Simulation summary

| formula | case | functional | closest O-Rh approach [angstrom] | q_Bader(O solute) [e] | atomic volume of the O solute (Voronoi) [Å³] |
|---|---|---|---|---|---|
| oxygen interstitial in an asymmetric Σ27 CSL boundary of fcc rhodium, misorientation angle 35.4°, boundary planes (1 -4 1)/(-11 -4 5) | site ranked 18 of 146 from the most stable by a learned potential, 1.09 solute atoms per nm² | r2SCAN | 2.01 | -0.90 | 11.0 |